DFT results

harmonic transition-state theory on rev-vdW-DF2 gives the dissociation step *SiH3SiH2 → *SiH3 + *SiH2 on the (10-15) facet of Ru (remark: this method missed its lab check on barriers; a lower path, on which other bonds change too, may exist) a log10(k_rev/s⁻¹) at 300 °C, per site at unit coverages of 4.3.
harmonic transition-state theory on rev-vdW-DF2 predicts that the Cl-transfer step from adsorbed Zn(C2H5)Cl to the Mo(110) surface, Zn(C2H5)Cl* → Zn(C2H5)* + Cl* (remark: this method missed its lab check on barriers; no saddle, as the path falls straight to the products; a reactant or product has no intact minimum) has a log10(k_rev/s⁻¹) at 300 °C, per site at unit coverages of 3.9.
harmonic transition-state theory on r²SCAN+rVV10//rev-vdW-DF2 predicts that I loss from MoO2I* to give MoO2* and I* on the Si-terminated (10-11) facet of hexagonal-phase MoSi2 (remark: the same calculation in rev-vdW-DF2 missed its lab check on barriers; the surface itself rearranges; the barrier may be too low, as DFT didn't follow the whole path) has a log10(k_rev/s⁻¹) at 300 °C, per site at unit coverages of 5.2.